- tetragonal CsZn2PS (I4mm): r2SCAN+rVV10 computed band-gap energy 1.87 eV
- RbMnCl3 (Pm-3m): HSE net magnetization 0.00 μB per atom
- tetragonal CaLa4MgAg4 (P4/m): r²SCAN crystallographic density D_x 6.00 g/cm3, ΔE vs. competing phases -7 meV atom⁻¹, cohesive energy per atom 3.36 eV/atom, total DOS at the Fermi energy 0.89 per eV per atom
- tetragonal CsAgSe (I4/mmm): HSE atomic volume 46.4 Å³ per atom
- KNaF2 (I41/amd): r²SCAN crystallographic density D_x 2.64 g/cm3, cohesive energy per atom 3.81 eV/atom
- tetragonal ThCoIrSi2 (P4/nmm), spin-restricted: r²SCAN ΔE_f -0.89 eV/atom
- Na2LiAl(BO3)2 (P-3m1): r²SCAN net magnetization 0.00 μB per atom
- orthorhombic KKrTeF7 (Cmcm): r²SCAN crystallographic density D_x 3.12 g/cm3, cohesive energy per atom 3.04 eV/atom
- CsRbSn2O3 (R-3m): r2SCAN+rVV10 crystallographic density D_x 4.93 g/cm3, ΔE vs. competing phases 6 meV atom⁻¹, cohesive energy per atom 4.06 eV/atom
- monoclinic LuOF (P21/m): HSE atomic volume 13.5 Å³ per atom
- tetragonal Ba2ZnO2Br2 (I4/mmm): r²SCAN B_0 43 GPa
- Fe5Co7Si8 (P-1): r²SCAN ΔE_f -0.36 eV/atom
- hexagonal WOs (P-6m2): GGA-PBE ΔE_f 0.10 eV/atom
- SnAs2O7 (P21/c): r2SCANh ΔE_f -1.43 eV/atom
- LuTaW2B8 (P6/mmm): r²SCAN atomic volume 9.3 Å³ per atom
- NH4PBr4 (P-1): r2SCAN+D4 crystallographic density D_x 3.10 g/cm3, ΔE vs. competing phases 24 meV atom⁻¹